DFT results

Q: What does r²SCAN+rVV10 give for SSeSr2 (P4/mmm)?
A: The computed least direct gap is 2.70 eV.